Formula	Case	Theory	Rh-C distance (bond that the reaction breaks) [Å]	Rh-C Mayer bond order (bond that the reaction breaks)	H-Br distance (bond that the reaction breaks) [Å]	H-Br Mayer bond order (bond that the reaction breaks)	Rh-Br distance (bond that the reaction forms) [Å]	Rh-Br Mayer bond order (bond that the reaction forms)
product complex of the gas-phase protolysis RhCp(CO)2 + HBr → RhBr(CO)2 + CpH	S = 0	ωB97X-D3(BJ)	2.32	0.74	5.12	0.00	2.45	0.72